DFT results

BLYP run on 2H-SiC, +0.75% shear, axes [1-100] and [0001] finished: average electron effective mass = 0.39 m_e [lab value: unstrained SiC (alpha, wurtzite, P63mc): electron mass 0.6 m_e (300 K)]
r2SCAN meta-GGA run on HfTi3O8 in Immm (remark: doubtful) finished: average electron effective mass = 1.11 m_e
r2SCAN meta-GGA run on HfSiO4 in F-43m finished: average electron effective mass = 0.64 m_e
DFT (PBEsol) run on ordered Ge1.5Si1.5N4 in Pm finished: average electron effective mass = 0.37 m_e
WC run on O3-NaCoO2 in R-3m, +2% uniaxial strain along [1-100] finished: average electron effective mass = 1.12 m_e
DFT-LDA run on InGa3N4 in Pm, +2% uniaxial strain along [010] finished: average electron effective mass = 0.10 m_e
PBE+D3(BJ) run on SnSb2O6 in R3, uniaxial [11-20] strain of +1% finished: average electron effective mass = 1.32 m_e
r2SCAN meta-GGA run on CaTiO2S in P4/mmm finished: average electron effective mass = 0.48 m_e
DFT (PBEsol) run on 2H-CuGaO2 in P6_3/mmc, +2% biaxial strain parallel to (0001) finished: average electron effective mass = 0.48 m_e
DFT-LDA run on InGaAl2O6 in Cm finished: average electron effective mass = 0.32 m_e
DFT (PBE) run on ordered Sn0.2Si0.8C in P3m1, -3% axial strain along [1-100] at fixed cross-section finished: average electron effective mass = 0.37 m_e
optB88-vdW run on MgSn3O4 in P4mm finished: average electron effective mass = 0.50 m_e